DFT results

When MgSc4C2S in P-6m2 is calculated with PBEsol, the lowest optical phonon frequency at Γ (imaginary shown as negative) is 78.72 cm⁻¹.
When Sn substituting for In (site 3 of 5) in In5Ga2P7 in P1 (1 in 10) is calculated with mBEEF (remark: doubtful: it includes the strain energy of another functional's geometry), the ΔE_sub is 1.49 eV.
When Cs4RhO4 in C2/m is calculated with PBEsol+SOC (remark: doubtful), the electron effective mass m* is 3.05 m_e.
We ran r2SCAN on the (100) surface of Pb2CdSSe2 in I4mm (t_film = 8.4 Å) and found that its EA is 3.61 eV.